Simulation summary

When the (101) surface of NiGe4 (P4/nbm) (3.8 Å film) is calculated with vdW-DF-C09 (remark: doubtful: it includes the strain energy of another functional's geometry), the E_surf is 1.0 J/m².
When a (101) film of CaCoSb2 (about 8 Å thick (on the ordered crystal's own axes), with Sn for the outermost Sb) is calculated with LDA, the WF is 4.1 eV.
When NiAg2CuIr3 (Cm) is calculated with BLYP (remark: doubtful: it includes the strain energy of another functional's geometry), the alloy formation enthalpy from the Cm parent compounds NiAg₂Cu₄ and NiAg₂Ir₄ is 18.69 meV/atom.
We ran PBEsol on a (1 0 0) slab of CaCu₂GeS₄ (#121) (film thickness 5.8 Å) and found that its E_surf is 0.7 J/m².
When a (112̄0) slab of SrIn₂N₂ (#194) (film thickness 3.5 Å) is calculated with BEEF-vdW (remark: doubtful: it includes the strain energy of another functional's geometry), the E_surf is 0.8 J/m².
When Cl replacing B in AlB2-type VB₂ (substituted fraction x = 1/16) is calculated with PBEsol, the substitution energy is 8.6 eV.
We ran MS-B86bl on Sb replacing Sn (site 1 of 2) in GdRu₄Sn₆ (#121) (with 16.7% antimony) (remark: doubtful: the average over energy may be far from the value at the Fermi level itself, and can even change the other way) and found that its DOS within ~0.4 eV of EF is 0.243 states/eV per atom.
When La₆TiNbBi₁₀ (#162) is calculated with vdW-DF2, the DOS within ~0.4 eV of EF is 0.614 states/eV per atom.
We ran optPBE-vdW on Cu replacing Mg in ordered Mg₀.₅Zn₀.₅S (#156) (substituted fraction x = 1/9) and found that its net magnetic moment of the simulation cell (spin only) is 0.998 μ_B and its largest local spin magnetic moment μ_spin is 0.355 μ_B.
When Mo3WRh8 (Cm) is calculated with HSE06 (remark: doubtful: it includes the strain energy of another functional's geometry), the formation energy is -0.3 eV/atom.
We ran r2SCAN on a neutral Si vacancy (site 8 of 8) in HfZrTi2Si8 (Pm) (24-atom cell) and found that its average nearest-neighbor outward relaxation at the defect site is 0.013 Å and its greatest distance moved by any host atom is 0.117 Å.
We ran PBEsol on the (11-20) surface of Mg2InN (R-3m) (8.0 Å film) and found that its WF is 3.9 eV.
When a neutral Au vacancy (site 2 of 4) in Au8Cu4Bi (C2/m) (26-atom cell, from the pure elements) is calculated with HSE06 (remark: doubtful: it includes the strain energy of another functional's geometry), the formation energy E_f is 0.7 eV.
We ran optB88-vdW on the (11-20) surface of RbBrF2 (R-3m) (6.8 Å film) and found that its electron affinity is 3.0 eV.
When a (1 0 0) slab of TiNbGe₂Si₂ (#5) (film thickness 6.4 Å) is calculated with PBEsol, the DOS within ~0.2 eV of EF is 0.568 states/eV per atom.
When V substituting for Ti in Ti4O5 (I4/m) (1 in 16) is calculated with r2SCAN, the DOS within ~0.4 eV of EF is 0.414 states/eV per atom, the spin polarization near the Fermi level is 9.82 % and the largest local spin magnetic moment μ_spin is 1.979 μ_B.